Q: What does r2SCAN give for SnHg<sub>2</sub>Mg<sub>3</sub>Se<sub>6</sub> (space group C2, no. 5)?
A: The average nearest-neighbor distance at the 6-coordinate Mg site is 2.783 angstrom.

Q: What does PBEsol give for Ge2Mg2S3Te (space group Cm)?
A: The average nearest-neighbor distance at the 6-coordinate Mg site is 2.742 angstrom.

Task: estimate the r2SCAN result for In<sub>4</sub>MgS<sub>3</sub> (space group P2/c, no. 13).
Answer: average nearest-neighbor distance at the 6-coordinate Mg site 3.052 angstrom

Q: What does HSE06 give for SrMg<sub>5</sub>Se<sub>6</sub> (space group C2/m, no. 12)?
A: The average nearest-neighbor distance at the 6-coordinate Mg site is 2.775 angstrom.

Task: estimate the HSE06 result for Pb<sub>3</sub>Mg<sub>2</sub>S<sub>5</sub> (space group C2/m, no. 12).
Answer: average nearest-neighbor distance at the 6-coordinate Mg site 2.745 angstrom